First-principles data

crystal & system & functional & remark & energy barrier from the initial state to the transition state [eV] & reverse energy barrier [eV] & reaction energy ΔE_r (E_FS − E_IS) [eV] \\
\hline
an N dangling bond (backed by two Si) near the interface of nitrided SiO2 on Si(110) & 0.3 Å into the amorphous SiO2 from interface 2, total charge 0, reaction: N-H → bare N + H in a nearby bond & RPBE & one path at one site in one model; not checked against measurements & 2.90 & 0.88 & 2.02 \\